DFT results

crystal & system & functional & remark & result \\
\hline
a shorted capacitor of tetragonal (P4mm) BaTiO3 (001) between SrO-ended SrRuO3(001) electrodes & 17 cation planes thick, ending in TiO2, cubic perovskite SrRuO3 strained to fit the film, abrupt single-domain model, planes counted from the interface that the polarization points away from & r²SCAN+rVV10 & not checked against measurements & average atoms-in-molecules (AIM) charge per cation in cation layer 1 2.30 e; average atoms-in-molecules (AIM) charge per cation in cation layer 2 1.56 e; average atoms-in-molecules (AIM) charge per cation in cation layer 3 2.30 e; average atoms-in-molecules (AIM) charge per cation in cation layer 4 1.56 e; average atoms-in-molecules (AIM) charge per cation in cation layer 5 2.30 e; average atoms-in-molecules (AIM) charge per cation in cation layer 6 1.56 e \\
amorphous In-Ga-Zn oxide (In:Ga:Zn = 3:2:1) & Ga atom (bonded to 6 O at 1.92 to 2.17 Å), defect-free, quenched sample 2 & r²SCAN with semicore states & such values missed their lab check; a learned potential made the glass & ⁷¹Ga quadrupole coupling constant (C_Q) -7.2 MHz \\
surface reaction Al(CH3)2F_ads → Al(CH3)2_ads + F_ads on single-crystal W(110) & - & r²SCAN+rVV10//rev-vdW-DF2 & this method puts whole depositions too far uphill; a bond is so stretched that an adsorbate may be little more than its pieces & surface reaction energy ΔE, each adsorbate in its own cell 0.65 eV \\
amorphous SiO2 with 4.1 OH per nm² & etch step (*O)SiF3 + H2(g) → *OH + SiHF3(g) (H2 breaking the last Si-O back bond; once the site has reacted with 2 HF), at the Si that starts bonded to F at 1.56, F at 1.57, F at 1.57 and O at 1.60 Å, whose 1.60 Å bond breaks, 1.45 nm² cell & r²SCAN+rVV10 & this method missed its lab check on barriers; one patch of a glass that a learned potential made; one site of one small amorphous model; the surface is metastable, as it has a lower form & E_act (adsorbed reactants → TS) 2.39 eV; saddle-point energy relative to the separated-reactant asymptote 2.31 eV; backward barrier from the surface-bound products 1.42 eV \\